Computed values

| compound | space group | functional | energy separation between the two highest valence bands [eV] |
|---|---|---|---|
| C6H8N4 | Pna21 | r²SCAN+rVV10 | 0.00 |
| ordered Na0.5Li0.5TlF4 | P2/m | r²SCAN | 0.01 |
| Na4UO5 | I4/m | r²SCAN | 0.07 |
| Ba2ReO6H | Cm | r²SCAN | 0.16 |
| CuLaS2 | P2_1/c | r²SCAN | 0.09 |
| NASICON-type KZr2As3O12 | - | r²SCAN | 0.00 |
| NbTl2NaSe4 | I-4 | r²SCAN+rVV10 | 0.31 |
| tribarium tungstate (Ba3WO6) | P-1 | r²SCAN | 0.03 |
| TlRbGeOSeS | C2/m | r²SCAN+rVV10 | 0.01 |
| AgSc(SeO4)2 | C2/m | r²SCAN | 0.41 |
| KBiC2O6 | C2/c | r²SCAN | 0.00 |
| BaZr(AsO4)2 | P-3 | r²SCAN | 0.00 |